When Te6V2Zr (C2/m) is calculated with MS0 (remark: doubtful: it includes the strain energy of another functional's geometry), the enthalpy of formation is -0.56 eV/atom.
We ran DFT-PBEsol on CuHf5Zn4 (P4/mmm) and found that its enthalpy of formation is -0.19 eV/atom.
We ran DFT (LDA) on Co3MnRu2 (Amm2) (remark: doubtful: it includes the strain energy of another functional's geometry) and found that its enthalpy of formation is 0.02 eV/atom.
When FeScSi (P4/nmm) is calculated with PET-OMat-S (machine-learned potential), the enthalpy of formation is -0.67 eV/atom.
When Au5In2Sb2 (P-3m1) is calculated with BEEF-vdW (remark: doubtful: it includes the strain energy of another functional's geometry), the enthalpy of formation is -0.03 eV/atom.
We ran r2SCAN+D3(BJ) on Mo2SSe2Te (P-6m2) and found that its enthalpy of formation is -0.67 eV/atom.
When Sc2FeSiGe (C2/m) is calculated with DFT (r2SCAN), the enthalpy of formation is -0.72 eV/atom.
We ran DFT-PBEsol on CaSr2Zn9 (C2/m) (remark: doubtful: it relaxed to a cell whose proportions differ from the given one's by over 8%) and found that its enthalpy of formation is -0.18 eV/atom.
When MnTe4Ti4 (I4/m) is calculated with DFT (r2SCAN) (remark: doubtful: it includes the strain energy of another functional's geometry), the enthalpy of formation is -0.67 eV/atom.
We ran DFT-PBEsol on Mg2YCu2Ge2 (R-3m) and found that its enthalpy of formation is -0.42 eV/atom.
We ran DFT-PBEsol on Al2SeTe2 (I41md) and found that its enthalpy of formation is -0.46 eV/atom.
We ran DFT (r2SCAN) on La3Pt4Zn3Cd (Cm) and found that its enthalpy of formation is -0.94 eV/atom.